Calculated properties

slab model of the orthorhombic Pca21 Hf0.5Zr0.5O2 (011) surface (free-standing, 8 cation layers), polar axis c, Hf and Zr in alternate planes, at -1.5% biaxial strain, bare | PBEsol on r2SCAN+rVV10 geometries (remark: not checked against measurements; includes the effect of the field from its faces' net charge; it may have no barrier to the lower form; only metastable) | surface excess energy per unit area, averaged over both sides and referenced to the equally strained crystal 1.707 J/m² | total energy minus that of the strain-free bulk P21/c structure 554.1 meV per cation